Calculated properties

Calculations on TlAg₃Br₂Cl₆ (C2/m, no. 12) with DFT-HSE06 yield a theoretical least direct gap of 0.75 eV.
With DFT-HSE06, we obtain for the yttrium actinium fluoride YAcF₆ (P4₂/m, no. 84) a theoretical least direct gap of 9.21 eV, a theoretical band gap with spin-orbit coupling of 9.06 eV and a theoretical least direct gap with spin-orbit coupling of 9.06 eV.
With DFT-HSE06, we obtain for Cs₂GeI₂Br₂ (I4/mmm, no. 139) a theoretical least direct gap of 1.31 eV, a theoretical band gap with spin-orbit coupling of 1.17 eV and a theoretical least direct gap with spin-orbit coupling of 1.17 eV.
Calculations on Sr5V3O12F (P63/m) with DFT-HSE06 yield a theoretical least direct gap of 5.69 eV and a theoretical band gap with spin-orbit coupling of 5.66 eV.
With DFT-HSE06, we obtain for C₆H₁₄Cl₄N₄ (Pnnm, no. 58) a theoretical least direct gap of 4.98 eV and a theoretical band gap with spin-orbit coupling of 4.95 eV.
Calculations on PaH₂Te (Pmmn, no. 59) with DFT-HSE06 yield a theoretical least direct gap of 0.51 eV.
Calculations on the barium strontium iron oxide Ba₃SrFe₂O₉ (P3̄m1, no. 164) with DFT-HSE06 yield a theoretical least direct gap of 1.65 eV.
With DFT-HSE06, we obtain for CsSiB₃O₇ (Pna2₁, no. 33) a theoretical least direct gap of 7.32 eV and a theoretical band gap with spin-orbit coupling of 7.32 eV.
Calculations on ordered LiIn₀.₅Ga₀.₅S₂ (I4̄, no. 82) with DFT-r2SCAN yield a theoretical least direct gap of 3.10 eV.
Calculations on the palladium uranium sulfide Pd₂US₄ (I4₁/a, no. 88) with DFT-HSE06 yield a theoretical least direct gap of 1.57 eV.
With DFT-HSE06, we obtain for RhPS (P2₁3, no. 198) a theoretical least direct gap of 2.46 eV and a theoretical band gap with spin-orbit coupling of 2.21 eV.
Calculations on Ba₂InCmTe₅ (Cmc2₁, no. 36) with r2SCAN+rVV10 yield a theoretical least direct gap of 1.01 eV.